Computed values

| compound | space group | case | functional | remark | result |
|---|---|---|---|---|---|
| Cu | Fm-3m | cleavage through a sheet of Ag on Cu sites in the (111) plane, 9.04 Ag per nm² or 1 per 2 primitive cells of the plane, neutral cell, cut between atomic planes 2.06 Å apart | PBEsol on rescaled r2SCAN geometries | not checked against measurements | change in unrelaxed cleavage energy per Ag atom with respect to the pristine crystal -0.38 eV; peak cohesive stress in unrelaxed cleavage, approximated by the stress at r2SCAN's peak-stress opening 20.0 GPa; relative shift of the maximum traction from the pure-crystal value, estimated at the opening of maximum traction in r2SCAN -15.4 % |
| cubic cobalt monosilicide | P2₁3 | H interstitial (Hᵢ), ground-state configuration, H adjacent to 3 Co and 3 Si | DFT (r2SCAN) | - | d_min(H-Co) 1.65 Å; d_min(H-Si) 2.07 Å; shortest distance from H to any Co site of the undistorted host lattice 1.65 Å |